Simulation summary

r2SCAN+rVV10 gives Rb3Y3HfSe8 (space group R-3m) an ab-plane hole mass of 0.49 m_e and a hole effective mass along c of 8.4 m_e.
r²SCAN predicts that Y₂IrPd (space group No. 123) has a DOS(EF) (with SOC) of 0.43 per eV per atom.
r2SCAN+U gives K₂TlNpBr₆ (space group No. 14) a net spin moment of 0.40 μ_B/atom.
r²SCAN predicts that Zr2Ti2SbAs (space group I4mm) has a stiffness matrix element C11 of 188 GPa, a stiffness matrix element C12 of 112 GPa, a stiffness matrix element C13 of 89.9 GPa, a stiffness matrix element C33 of 234 GPa, a stiffness matrix element C44 of 55.9 GPa and a stiffness matrix element C66 of 120 GPa.